Simulation summary

single Mg atom adsorbed on Rh(111), unreacted adsorbed state by r²SCAN+rVV10 (remark: this method missed its lab check; the slab's magnetism may be an artefact) -> binding energy against the free atom (positive if bound) 2.83 eV
single W adatom on Ge(100)-(2×1):H (1 H per Ge dimer atom), surface reaction allowed by rev-vdW-DF2 (remark: the same calculation in r2SCAN+rVV10 missed its lab check; an atom lies within the surface; it reacts with the surface, and a lower structure may well be missing) -> binding energy against the free atom (positive if bound) 5.99 eV
single Bi adatom on hydroxylated monoclinic HfO2(-111), with 2.3 terminal OH and 2.3 bridging OH per nm², unreacted adsorbed state by HSE06+D3(BJ)//r²SCAN+rVV10 (remark: the same calculation in r2SCAN+rVV10 missed its lab check) -> binding energy against the free atom (positive if bound) 0.90 eV
isolated bismuth adatom on Ru(0001) at full hydrogen coverage of the fcc hollows, unreacted adsorbed state by r²SCAN+rVV10 (remark: this method missed its lab check; includes the adatoms' reaction with the surface's H) -> binding energy against the free atom (positive if bound) 2.97 eV
isolated W adatom on clean m-ZrO₂(-111), unreacted adsorbed state by HSE06+D3(BJ)//r²SCAN+rVV10 (remark: the same calculation in r2SCAN+rVV10 missed its lab check; rests on an intact structure that is metastable against reacting with the surface) -> binding energy against the free atom (positive if bound) 2.44 eV
Nb/β-Mo₂N(001) (single adatom, clean surface), unreacted adsorbed state by r²SCAN+rVV10 (remark: this method missed its lab check; the slab's magnetism may be an artefact) -> binding energy against the free atom (positive if bound) 5.09 eV
single Re atom adsorbed on clean InP(110), surface reaction allowed by rev-vdW-DF2 (remark: the same calculation in r2SCAN+rVV10 missed its lab check; it reacts with the surface, and a lower structure may well be missing) -> binding energy against the free atom (positive if bound) 5.07 eV
a single Mo adatom on Si(100)-(2×1), with one OH and one H on each dimer, and every OH on the same side of the row, including any reaction with the surface by r²SCAN+rVV10 (remark: this method missed its lab check; may include a change of the surface itself; an atom lies within the surface; it reacts with the surface, and a lower structure may well be missing) -> binding energy against the free atom (positive if bound) 3.63 eV
single Bi atom adsorbed on Ag(111), unreacted adsorbed state by PBEsol (remark: the same calculation in r2SCAN+rVV10 missed its lab check) -> binding energy against the free atom (positive if bound) 2.80 eV
a single W adatom on bare GaAs(110), including any reaction with the surface by HSE06+D3(BJ)//r²SCAN+rVV10 (remark: the same calculation in r2SCAN+rVV10 missed its lab check; may include a change of the surface itself; an atom lies within the surface; it reacts with the surface, and a lower structure may well be missing) -> binding energy against the free atom (positive if bound) 4.88 eV
single Nb atom adsorbed on clean NiAl(110), unreacted adsorbed state by RPBE (remark: the same calculation in r2SCAN+rVV10 missed its lab check) -> binding energy against the free atom (positive if bound) 3.92 eV
single Co atom adsorbed on clean AlN(10-10), unreacted adsorbed state by PBEsol (remark: the same calculation in r2SCAN+rVV10 missed its lab check) -> binding energy against the free atom (positive if bound) 3.31 eV
single Sn atom adsorbed on Ir(111), unreacted adsorbed state by r²SCAN+rVV10 (remark: this method missed its lab check) -> binding energy against the free atom (positive if bound) 4.96 eV
single Pd atom adsorbed on Al(111), unreacted adsorbed state by r²SCAN+rVV10 (remark: this method missed its lab check) -> binding energy against the free atom (positive if bound) 4.59 eV
Mn/θ-TaN(0001) (single adatom, clean Ta-terminated surface), unreacted adsorbed state by RPBE (remark: the same calculation in r2SCAN+rVV10 missed its lab check) -> binding energy against the free atom (positive if bound) 3.02 eV
single Zn adatom on β-Si3N4(10-10) with 4.5 NH2 and 4.5 NH per nm², unreacted adsorbed state by r²SCAN+rVV10 (remark: this method missed its lab check) -> binding energy against the free atom (positive if bound) 0.24 eV